At the HSE level, KCdYF6 [#149] shows a calculated lowest direct bandgap of 7.263 eV, a Voigt–Reuss–Hill shear modulus of 11.72 GPa, an aggregate Young's modulus Y (VRH) of 30.51 GPa, an elastic stiffness c11 of 63.81 GPa, an elastic stiffness c12 of 36.25 GPa and an elastic stiffness c13 of 15.97 GPa. According to r²SCAN, HfGeO4 [#113] has a harmonic average of the effective mass of holes over crystal directions of 1.996 m_0. According to MS-PBEl, B4NP2Sb [#156] has an average volume per atom of 11.9 Å3/atom. At the HISS level, TiRuAl2 [#225] shows a density of electronic states g(E) within roughly 0.2 eV on either side of the Fermi level of 0.595 states/eV per atom, a degree of spin polarisation around E_F of 78.65 % and a max. atomic spin moment m_s of 0.456 μ_B. According to MACE-MPA-0+D3(BJ) (machine-learned potential), Cs2PtS2 [Immm] has a lowest zone-center optical phonon frequency (negative if imaginary) of 38.44 cm^-1. According to SevenNet-0 (machine-learned potential), PbSnSe2 [#160] has a lowest zone-center optical phonon frequency (negative if imaginary) of 30.89 cm^-1. According to r²SCAN, YAlC [#63] has a resistivity ρ at 300 K of 22.2 micro-ohm cm. According to GGA-PBEsol, LaHfPd2Ga2 [#164] (remark: without LO-TO splitting) has an ω_max(Γ) of 219 cm^-1. At the r²SCAN level, MgZrCu [#129] (lattice parameters set to MgZrAg values) shows an out-of-plane (c-axis) ρλ product of 19.90 10⁻¹⁶ Ω m². At the r²SCAN level, Zn2ScPd3 [#123] shows a formation energy per atom of -0.71 eV per atom. At the optB88-vdW level, MgIn2 [#65] (remark: doubtful: it includes the strain energy of another functional's geometry) shows a formation energy per atom of -0.05 eV per atom. At the GGA-PBEsol level, Ag2SiTe3 [#15] shows an average volume per atom of 31.1 Å3/atom. According to GGA-PBEsol, CuGa3As2Se2 [P-4m2] has a formation energy per atom of -0.38 eV per atom. According to MS-PBEl, Nb4Li3 [#191] has a formation energy per atom of 0.44 eV per atom. According to HISS+SOC, BAsO4 [F-43m] (on the lattice of BNbO4) has a calculated lowest direct bandgap of 4.704 eV. According to r²SCAN, MnGaSn [#107] (ε_biax = +1% in the (001) plane) has a unit-cell parameter a of 3.558 angstrom, a lattice parameter c of 8.856 angstrom, a density ρ of 7.211 g/cm³, a mean NN distance of 2.847 angstrom, a d_min(Ga–first shell) of 2.846 angstrom and a longest Ga bond length in the first coordination shell of 2.971 angstrom. According to r²SCAN, MgHfSiO5 [#9] (at 12 GPa) has a low-frequency dielectric constant of 10.0. According to HSE, SbGaAlAs3 [#20] has a density of electronic states g(E) within roughly 0.4 eV on either side of the Fermi level of 0.190 states/eV per atom. At the SOGGA11 level, SrBeSbH [#156] (-3% strain applied along the [0001] axis) shows an average volume per atom of 19.9 Å3/atom. At the GGA-PBEsol level, MgZn2S2Te [#44] shows an average volume per atom of 23.1 Å3/atom. At the HSE level, BaSnSSe [Pmm2] shows a calculated energy gap of 0.76 eV. According to HSE, TiAgZnAl [Pmmm] (remark: doubtful: it relaxed to a cell whose proportions differ from the given one's by over 8%) has a K_0 of 109 GPa. According to SG4, ordered Zr0.25Hf0.75N [#139] (remark: doubtful: it includes the strain energy of another functional's geometry) has a formation energy per atom of -1.89 eV per atom. At the DD-RSH-CAM level, ordered ZnS0.25Se0.75 [#156] (at 4.5 GPa) shows a calculated energy gap of 3.33 eV.